Formula, Symmetry, Method, Excess enthalpy over a mechanical mixture of P3m1 SnGe₃ and P3m1 SnSi₃ [meV/atom]
Sn₂SiGe₅, P3m1, GFN1-xTB (tight binding), -42.24